crystal & symmetry & system & theory & remark & result \\
\hline
Si$_{4}$CGe$_{3}$ & Pmm2 & - & MVS & - & mean density of states in a window of roughly ±0.4 eV centred on E$_{F}$ 0.041 states/eV per atom \\
Ga$_{4}$PdPt$_{3}$Y$_{2}$ & C222 & Zn atom occupying a Ga lattice site ($\mathrm{Zn_{Ga}}$) (site 2 of 3), substitution level 1/12 & DFT-PBEsol & - & mean density of states in a window of roughly ±0.4 eV centred on E$_{F}$ 0.528 states/eV per atom \\
MoV$_{4}$Zr & F$\bar{4}$3m & neutral vacant Mo site ($\mathrm{Va_{Mo}}$), simulation box of 24 atoms & revTPSS & - & mean density of states in a window of roughly ±0.4 eV centred on E$_{F}$ 1.334 states/eV per atom \\
Al$_{2}$InY & P4/mmm & - & DFT-HSE06 & - & mean density of states in a window of roughly ±0.4 eV centred on E$_{F}$ 0.316 states/eV per atom \\
Ta$_{2}$TiCr$_{2}$C$_{5}$ & R3m & Mn atom occupying a Ti lattice site ($\mathrm{Mn_{Ti}}$), substitution level 1/4 & MS-PBEl & not the ground state & mean density of states in a window of roughly ±0.4 eV centred on E$_{F}$ 0.333 states/eV per atom; DOS spin polarization near E$_{F}$ 27.77 %; total magnetization of the cell 20.25 μB; maximum local spin moment 2.750 μB \\
Nb$_{5}$SrO$_{8}$ & P4/m & neutral interstitial B atom ($\mathrm{B_{i}}$), simulation box of 28 atoms & DFT (LDA) & - & mean density of states in a window of roughly ±0.4 eV centred on E$_{F}$ 0.197 states/eV per atom \\
Sn$_{4}$AlAg$_{3}$Ca$_{2}$ & C222 & Pb atom occupying a Sn lattice site ($\mathrm{Pb_{Sn}}$) (site 3 of 3), substitution level 1/12 & HISS & - & mean density of states in a window of roughly ±0.4 eV centred on E$_{F}$ 0.167 states/eV per atom \\
HfTe$_{3}$ & P2$_{1}$/m & W atom occupying a Hf lattice site ($\mathrm{W_{Hf}}$), substitution level 1/8 & r2SCAN+rVV10 & - & mean density of states in a window of roughly ±0.4 eV centred on E$_{F}$ 0.282 states/eV per atom \\
In$_{4}$La$_{3}$Ge & I4/mcm & - & HSEsol & - & mean density of states in a window of roughly ±0.4 eV centred on E$_{F}$ 0.495 states/eV per atom \\
tetragonal AlPt$_{3}$ & P4/mbm & Bi atom occupying a Pt lattice site ($\mathrm{Bi_{Pt}}$) (site 3 of 3), substitution level 1/24 & DFT-HSE06 & - & mean density of states in a window of roughly ±0.4 eV centred on E$_{F}$ 0.325 states/eV per atom \\
PtMn$_{2}$Ti & P4/mmm & - & TM & - & mean density of states in a window of roughly ±0.4 eV centred on E$_{F}$ 1.022 states/eV per atom; DOS spin polarization near E$_{F}$ 9.93 %; maximum local spin moment 3.279 μB \\
TaHfSe$_{3}$Te & P3m1 & As atom occupying a Te lattice site ($\mathrm{As_{Te}}$), substitution level 1/4 & HSE06+D3(BJ) & - & mean density of states in a window of roughly ±0.4 eV centred on E$_{F}$ 0.290 states/eV per atom \\